Computed values

Calculations on the (101̄) facet of InSb₂S₄Cl (C2/m, No. 12) (outermost layer SCl, subsurface Sb, from the bulk band edges) with HSE06 hybrid DFT yield an E_vac − E_VBM of 6.26 eV.
Calculations on the (101) facet of Zr₄RhIr (I422, No. 97) (outermost layer Zr, subsurface Ir) with r2SCAN meta-GGA yield a work function φ of 3.76 eV.
With r2SCAN+rVV10 with HSE06 band edges, we obtain for substitutional Sr on the Ag site (SrAg) in stannite Ag₂CdSnS₄ (at the chemical potential limit most favorable to the defect) a formation energy at the VBM for charge state +1 of 0.43 eV, a formation energy at the VBM for charge state 0 of 1.72 eV and a formation energy at the VBM for charge state -1 of 3.40 eV.
Calculations on the (120) facet of wurtzite-stannite Cu₂HgSiS₄ (outermost layer Si, subsurface CuS, from the bulk band edges) with HSE06 hybrid DFT yield an electron affinity χ of 4.37 eV.
With HSE06 hybrid DFT, we obtain for a native Si interstitial (Siᵢ) in CaSiN₂ (Pbca, No. 61) a (+4/+2) level relative to the valence band maximum of 1.76 eV, a (+4/+2) level's depth below the conduction band minimum of 2.99 eV, a (+2/0) level relative to the valence band maximum of 2.47 eV, a (+2/0) level's depth below the conduction band minimum of 2.28 eV, a (0/-1) level relative to the valence band maximum of 2.64 eV and a (0/-1) level's depth below the conduction band minimum of 2.11 eV.
With RPA+ on HSE06's orbitals, we obtain for Ni interstitial migration in ZrSiO₄ (zircon-type, charge state +2, unpaired electrons: 2) (remark: this method missed its lab check) a ΔE_m ([0 0 1] direction) of 0.76 eV.
With r2SCAN meta-GGA, we obtain for the (101) facet of Y₂Ru₂In (Immm, No. 71) (outermost layer a half layer of In, subsurface Y) an outward relaxation of surface In atoms relative to the slab center of -0.14 angstrom.
Calculations on substitutional F on the S site (FS) in CuBSeS (Cc, No. 9) with HSE06 hybrid DFT yield a (+1/-1) level relative to the valence band maximum of 1.44 eV and a (+1/-1) level's depth below the conduction band minimum of 0.94 eV.